DFT results

We ran r²SCAN+rVV10 on Y10Sb3Te3 (P-62m) and found that its bulk modulus B is 71 GPa.
We ran r2SCAN on LaYCu3 (Cmcm) and found that its mean atomic volume is 20.9 Å³/atom.